| Formula | Space group | Case | Functional | Remark | Result |
|---|---|---|---|---|---|
| monoclinic Ga2O3 | - | Sn–O defect pair (Sn_Ga–O_i), charge 0, spin 1/2, on the Ga site with 6 O at a mean 2.00 Å, about C1 symmetry, nucleus: O with 3 Ga at 1.84 to 1.93 Å, 2.15 Å from the atom with the most spin | r2SCAN on HSE06 geometries | this charge is never the stable one; in a test radical the isotropic part was over 25% off the all-electron value | isotropic ¹⁷O hyperfine coupling a -62.1 MHz; axial ¹⁷O hyperfine coupling b (A∥ = a + 2b) -31.9 MHz |
| AlN(0001), with OH on three in four of the top Al atoms and H2O on the rest | - | surface O atom (bonded to 2 H and Al; donating 2 H bonds to O; level with the adsorbate-free surface's top heavy atom; O-Al 1.82 Å) beside reacted acetic acid (split into C2H3O2 (on Al) and H (on O)), coverage 1.00 per nm² | HSE06 ΔSCF on r2SCAN+rVV10 geometries | its lab check passed, but had no case like this; the slab has an unscreened polarization field; the surface is metastable, as it has a lower form; the slab's own field lowers the top's lines by roughly 0.55 eV against the substrate's; other products may be lower | core-level O 1s binding energy (from the vacuum level of the adsorbate-free surface, calibrated to one measured line) 537.87 eV |
| SiClF(ads) → SiF(ads) + Cl(ads) on HfSi(210) (Si termination, b < c < a setting) | - | - | harmonic transition-state theory on optB88-vdW//rev-vdW-DF2 | the same calculation in rev-vdW-DF2 missed its lab check on barriers | log10 of the forward rate constant in s⁻¹ (200 °C) 11.1; log10 of the forward rate constant in s⁻¹ (300 °C) 11.4; log10 of the forward rate constant in s⁻¹ (400 °C) 11.6; log10 of the backward rate constant in s⁻¹ (300 °C, per site at unit coverages) 9.7 |
| zinc-blende GaP | F-43m | Te on P's site next to a vacancy of P, charge 0, atom: P with 4 Ga at 2.34 to 2.36 Å, 3.9 Å from the defect | r2SCAN ΔSCF | such values missed their lab check, which had only other elements; one k-point can split like atoms by about 0.3 eV | core-level P 2p binding-energy shift (relative to the perfect crystal) -0.19 eV; initial-state part of the P 2p shift (relative to the perfect crystal) -0.14 eV; final-state (screening) part of the P 2p shift (relative to the perfect crystal) -0.05 eV |
| amorphous In-Ga oxide (In:Ga = 1:5) | - | Ga atom (bonded to 4 O and 1 H; to 4 O without the defect; 1.80 Å from the defect) at an O vacancy with two H 4.0 and 5.8 Å away (charge +2; as one H on metal and a hydroxyl; the missing O was bonded to 3 Ga; the metals nearest to the vacant site are Ga at 2.1 Å, Ga at 2.2 Å, Ga at 2.6 Å, Ga at 2.8 Å and Ga at 3.0 Å) | r²SCAN | not checked against measurements; a learned potential made the glass; includes a lasting rearrangement of the glass; without the cell's charged background, about 0.2 eV higher per unit of positive charge; with the core hole its sign may differ | initial-state Ga 1s binding-energy shift (relative to its element's mean in the defect-free film) 0.36 eV; initial-state Ga 1s binding-energy shift (relative to the same atom without the defect) -0.03 eV |
| rearranged form of bare β-Si3N4(0001), after adsorbing 12.0 H per nm² | - | reaction 1/2 H2(g) → H(surface), 1.50 nm² cell | rev-vdW-DF2//r2SCAN+rVV10 | not checked against measurements; a rebuilt layer, which a real surface needn't reach; its edge-sharing tetrahedra may be unusually reactive | mean reaction energy (from zero up to this coverage) -1.17 eV; mean reaction energy (from 9.3 per nm² up to this coverage) -1.21 eV |
| alpha-Al2O3 | #167 | Hf–Y defect pair (Hf_Al–Y_Al), spin-1/2 center with charge 0 and roughly C3 symmetry | r2SCAN on HSE06 geometries | - | net spin on all the Al atoms 0.02 electrons; net spin on all the Hf atoms 0.51 electrons; net spin on all the O atoms 0.30 electrons; net spin on all the Y atoms 0.17 electrons |
| OH-functionalized silicon (111) with a single Si-OH bond at each outermost atom | - | etch step (*Si)3Si(OH) + HCl(g) → (*Si)2SiCl(OH) + *SiH (HCl breaking the Si-Si back bond), lateral cell size: 1.15 nm² | r2SCAN+rVV10 | - | length of the new Si-Cl bond in the product 2.11 Å; length of the new Si-H bond in the product 1.50 Å |
| homogeneous gas-phase protolytic reaction between IrClF5 and HCl producing IrCl2F4 and HF | - | - | ωB97M-V//ωB97X-D3(BJ) | - | Eckart tunneling factor at the highest transition state (100 °C) 1; Eckart tunneling factor at the highest transition state (200 °C) 1; Eckart tunneling factor at the highest transition state (300 °C) 1; Eckart tunneling factor at the highest transition state (400 °C) 1 |
| SiO2 (amorphous, 4.1 surface OH per nm²) | - | N atom (in C6H18N3Ta; bonded to 2 C and Ta; one of 3 alike) of the adsorbed product of the step O-H* + O-Ta(NMe2)4* → (O)2Ta(NMe2)3* + HNMe2 (earlier: Ta(NMe2)5 binds at O-H and loses NMe2 as HNMe2), adsorbed at a surface density of 0.69 × 10¹⁴ per cm² | r2SCAN ΔSCF on r2SCAN+rVV10 geometries | not checked against measurements; one small patch, and a learned potential made the glass; the surface is metastable, as it has a lower form; the product may have lower forms | core-level N 1s binding-energy shift (relative to N bonded to 2 C and Ta in gaseous Ta(NMe2)5, a mean over 5 such atoms) 0.85 eV; initial-state part of the N 1s shift (relative to N bonded to 2 C and Ta in gaseous Ta(NMe2)5, a mean over 5 such atoms) 1.38 eV; final-state (screening) part of the N 1s shift (relative to N bonded to 2 C and Ta in gaseous Ta(NMe2)5, a mean over 5 such atoms) -0.53 eV |
| a-InGaZnO (In:Ga:Zn = 1:3:6) | - | Zn atom (bonded to 4 O; 3.44 Å from the defect) at interstitial H (charge -1; as H on metal; nearest metals Zn at 1.7 Å, Zn at 1.9 Å, Zn at 2.0 Å, Zn at 3.1 Å and Zn at 3.4 Å) | HSE06 on r2SCAN geometries | such values missed their lab check; a learned potential made the glass; usually not the lowest form at this charge; includes a lasting rearrangement of the glass; the sign means little, as η is near 1 | quadrupole coupling C_Q of ⁶⁷Zn -20.6 MHz |
| zircon (ZrSiO4) | - | N–Y defect pair (N_O–Y_Zr), energetically preferred configuration in each charge state | r²SCAN | not checked against measurements | relaxation volume (charge 0) 10.7 Å³ |
| BAs | F-43m | In on B's site at the As core of the 90° Shockley partial, Burgers vector 1/6⟨112⟩, line along ⟨110⟩, glide plane (111), core structure: glide set, with the double-period reconstruction, one defect per 13.5 Å of line | r²SCAN | - | distance from In to its nearest atom (in the bulk, charge 0) 2.41 Å; Löwdin charge of In (in the bulk, charge 0) 0.17 e; relaxation volume (in the bulk, charge 0) 24.1 Å³ |
| the reaction CH3CH(CH2)O* → CH3CHCH2* + O* on Si/Ti-terminated Ti5Si3(0001) | - | - | rev-vdW-DF2 | not checked against measurements; the program warned about an electronic state; an adsorbed atom has sunk below the surface | reaction energy (each species adsorbed separately) -2.53 eV |
| wurtzite ZnO | P63mc | Co on Zn's site, charge +1, 4 unpaired electrons, no free-carrier scattering, 1e20 defects/cm³ | r2SCAN + T-matrix and Boltzmann transport | this method missed its lab check on dopants that give free carriers; leaves out scattering by the defect's spin or reorientation; the change in the bonds probably reaches beyond the atoms calculated; the longest shear waves are probably too slow | mean phonon-defect scattering rate from the mass change alone (0.5 THz) 0.00012 ns⁻¹; mean phonon-defect scattering rate from the mass change alone (1 THz) 0.0018 ns⁻¹ |
| amorphous ternary oxide containing indium and gallium in a mole ratio of 1 to 2 | - | O atom (bonded to 1 In and 2 Ga; 2.97 Å from the defect) at interstitial H (charge +1; as a hydroxyl; nearest metals Ga at 2.4 Å, Ga at 2.4 Å, Ga at 3.0 Å, Ga at 3.1 Å and In at 3.4 Å) | HSE06 on r2SCAN geometries | such values missed their lab check; a learned potential made the glass | quadrupole coupling C_Q of ¹⁷O 4.79 MHz |